Simulation summary

[r2SCAN] hexagonal Zr5RuSb3 (zirconium ruthenium antimonide) (space group P63/mcm), (11-20) surface plane: E_vac − EF = 3.72 eV
[r2SCAN] trigonal Al3B19N16 (0001) (space group P-3m1): E_vac − EF = 4.15 eV
[r2SCAN] tetragonal Lu-Zr-Hg-Tl compound LuZrHgTl5 (113) (space group P4/mmm): E_vac − EF = 3.89 eV
[r2SCAN] In3GeO6 (space group Ia-3), (100) surface: E_vac − EF = 4.64 eV
[r2SCAN] orthorhombic Li-Mg-Ga compound LiMgGa (210) (space group Pnma): E_vac − EF = 3.75 eV
[r2SCAN] ScHfB4 (space group Pmma), (014) surface: E_vac − EF = 4.01 eV
[r2SCAN] orthorhombic Au-Be compound Au2Be (012) (space group Pnnm): E_vac − EF = 4.86 eV
[r²SCAN+rVV10] Nd2BiO2 (space group P-3m1), (01-12) surface: E_vac − EF = 3.58 eV
[r2SCAN] rhombohedral MgWC2 (magnesium tungsten carbide) (space group R-3m), (10-14) surface plane: E_vac − EF = 4.12 eV
[r²SCAN+rVV10] monoclinic LaZnSb2 (lanthanum zinc antimonide) (space group P21/c), (110) surface plane: E_vac − EF = 4.11 eV
[r2SCAN] orthorhombic Ca3PtP2 (calcium platinum phosphide) (space group Pnma), (101) surface plane: E_vac − EF = 2.61 eV
[r2SCAN] PdCdAs (space group I4/mmm), (112) surface: E_vac − EF = 4.63 eV
[r2SCAN] Hf6O (space group R-3), (11-26) surface: E_vac − EF = 3.45 eV
[r2SCAN] tetragonal Cu14ZnSi4 (copper zinc silicide) (space group I-42d), (001) surface plane: E_vac − EF = 4.64 eV
[r2SCAN] orthorhombic Ca4GaSe3 (calcium gallium selenide) (space group Cmcm), (111) surface plane: E_vac − EF = 2.95 eV
[r2SCAN] TaCuSi (space group Pnma), (112) surface: E_vac − EF = 4.72 eV
[r2SCAN] rhombohedral Zr-Re compound Zr8Re (10-11) (space group R-3): E_vac − EF = 3.40 eV
[r²SCAN+rVV10] cubic Ba3GeO (211) (space group Pm-3m): E_vac − EF = 2.20 eV
[r2SCAN] Lu2FeCo3 (space group P4332), (110) surface: E_vac − EF = 3.79 eV
[r2SCAN] tetragonal MgW2O6 (magnesium tungsten oxide) (space group P42/mnm), (110) surface plane: E_vac − EF = 4.66 eV
[r2SCAN] Pd4S (space group P-421c), (102) surface: E_vac − EF = 4.98 eV
[r2SCAN] PaAu2Sn (space group I4/mmm), (100) surface: E_vac − EF = 4.21 eV
[r2SCAN] rhombohedral V-Re-Fe compound V6ReFe3 (10-14) (space group R-3m): E_vac − EF = 3.88 eV
[r2SCAN] orthorhombic Pt-Zn-Ga compound Pt5Zn4Ga (501) (space group Pmmm): E_vac − EF = 4.98 eV